First-principles data

[DFT (PBEsol)] LiNbO3-type MgTiO3 [R3c], +2.25% uniaxial strain along [1-100] (remark: doubtful): average electron effective mass = 1.83 m_e
[DFT (PBEsol)] ZnCu2SiS2Se2 [Fmm2, #42], at p = 8 GPa: average electron effective mass = 0.17 m_e
[DFT (PBEsol)] AgKRbP [P2_1/m, #11]: average electron effective mass = 0.33 m_e
[MS1] AgKH3 [I4/mmm, #139]: average electron effective mass = 0.23 m_e
[HSE06 hybrid DFT] GaCd2CuS4 [I-42m, #121]: average electron effective mass = 0.18 m_e
[MN15-L] HfAc2N2S2 [I4/mmm, #139], under uniaxial strain of +3% in the [001] direction, other dimensions fixed: average electron effective mass = 0.41 m_e
[r2SCAN meta-GGA] Mg3ZnO4 [Cmmm]: average electron effective mass = 0.33 m_e
[BLYP] cadmium fluoride [Pnma, #62], +1% isotropic strain within the (010) plane: average electron effective mass = 0.34 m_e [experiment: unstrained CdF2 (Fm-3m): electron mass 0.4 m_e]
[r²SCAN+rVV10] Sn2SeTe [Cm], -1% uniaxial strain along [100]: average electron effective mass = 0.17 m_e
[HISS] C3H5N3O8 [Cmc2_1, #36] (remark: doubtful): average electron effective mass = 5.85 m_e
[GLLB-SC] ordered Al0.5Ga0.5PTe2Se2 [P1, #1]: average electron effective mass = 0.65 m_e
[DFT (PBEsol)] Zn6SSe4Te [P3m1]: average electron effective mass = 0.10 m_e